Calculations on triclinic PtSn3P2 (space group P1) with DFT (PBEsol) yield a largest Sn–ligand distance in the first coordination shell of 2.828 Å.